Task: estimate the r²SCAN result for the strontium scandium aluminum oxide Sr2ScAlO6 (Fm-3m).
Answer: crystallographic density Dx 4.654 g cm⁻³, average nearest-neighbor distance 2.078 Å, lattice constant a 7.883 Å and mean bond length between the Sc site and its 6 nearest neighbours 2.064 Å

Q: What does GGA-PBEsol give for AgCuHgSiSe4 (I-4)?
A: The single-crystal elastic constant C44 is 26.77 GPa, the Poisson's ratio (Hill) is 0.361, the polycrystalline P-wave velocity is 3.761 km s⁻¹, the polycrystalline shear wave velocity is 1.752 km s⁻¹ and the Debye temperature (elastic) is 205.1 K.

Q: What does GGA-PBEsol give for Ga3Al2P2Sb3 (R3m) (+6.75% shear strain between [11-20] and [1-100])?
A: The lowest zone-center optical phonon frequency (negative if imaginary) is 33.89 cm-1.

Q: What does HSE give for Ta4Nb2C3 (P31m)?
A: The calculated electronic band gap is 0.00 eV.

Task: estimate the GGA-PBEsol result for K2PbSTe (P21/m).
Answer: static k value 10.1

Task: estimate the r²SCAN result for AlSiP (R3m).
Answer: mean atomic volume 20.5 Å^3/atom

Q: What does r²SCAN give for Al6TeO12 (R-3)?
A: The harmonic mean of the directional hole effective masses is 1.166 m0, the G_VRH is 123.5 GPa, the E_VRH is 315.2 GPa, the single-crystal elastic constant C11 is 404.1 GPa and the single-crystal elastic constant C12 is 140.2 GPa.

Q: What does GW (G0W0 from PBE) give for the lithium bismuth sulfide LiBiS2 (R-3m) (-1.5% biaxial strain in the (0001) plane)?
A: The calculated minimum direct band gap is 2.071 eV.

Task: estimate the MACE-MPA-0 (machine-learned potential) result for the indium gallium antimonide InGaSb2 (Cm).
Answer: mean atomic volume 32.8 Å^3/atom

Task: estimate the HSE result for the scandium palladium phosphide ScPdP (P-62m).
Answer: mean atomic volume 15.8 Å^3/atom

Q: What does HSE give for La2GeCN4F2 (C2/m)?
A: The calculated electronic band gap is 3.34 eV.

Task: estimate the SG4 result for the strontium tin telluride Sr4SnTe5 (I4/mmm) (+1.5% uniaxial strain along [001]).
Answer: strain energy per atom 2.034 meV/atom and uniaxial tensile stress (negative in compression) 1.235 GPa

Q: What does GGA-PBEsol give for the cesium strontium lead chloride Cs2SrPbCl6 (Fm-3m)?
A: The lowest zone-center optical phonon frequency (negative if imaginary) is -53.40 cm-1, the average ε∞ is 2.999, the static refractive index n(0) averaged over directions is 1.732 and the optical birefringence (extraordinary minus ordinary) is 0.000.

Q: What does LDA give for Sr2IrRuFe2Ge4 (C222)?
A: The near-Fermi-level density of states (DOS, window half-width ≈ 0.4 eV) is 0.798 states/eV per atom, the spin polarisation of the electronic states near the Fermi level is -48.38 % and the max. atomic spin moment ms is 1.539 μ_B.

Q: What does PET-OMat-S (machine-learned potential) give for TaIr2 intermetallic (Cmcm)?
A: The lowest zone-center optical phonon frequency (negative if imaginary) is 87.33 cm-1.

Task: estimate the optPBE-vdW result for Sn7Ge3Si2 (P3m1).
Answer: formation energy 0.10 eV atom⁻¹

Q: What does r²SCAN give for the zirconium titanium copper silicide ZrTiCu2Si4 (P4mm)?
A: The resistivity ρ at 300 K is 31.7 micro-ohm cm.

Task: estimate the GGA-PBEsol result for In3Zn (Pm-3m) (remark: without LO-TO splitting).
Answer: ω_max(Γ) 127 cm-1

Q: What does r²SCAN give for the scandium tungsten nitride Sc2WN4 (Fddd)?
A: The calculated minimum direct band gap is 1.052 eV.

Q: What does N12 give for AuPd3In2 (Amm2)?
A: The mean atomic volume is 16.9 Å^3/atom.

Q: What does HSE give for the beryllium silver titanium selenide BeAg2TiSe4 (I-4)?
A: The calculated minimum direct band gap is 2.322 eV.

Q: What does LDA give for TiV3 intermetallic (P4/nmm)?
A: The near-Fermi-level density of states (DOS, window half-width ≈ 0.2 eV) is 1.700 states/eV per atom.

Q: What does GGA-PBEsol give for the sodium strontium tin chloride Na2SrSnCl6 (R3)?
A: The mean atomic volume is 27.8 Å^3/atom.

Q: What does HSE give for the magnesium zinc selenide Mg4ZnSe5 (R3m) (at 3 GPa)?
A: The calculated electronic band gap is 3.21 eV.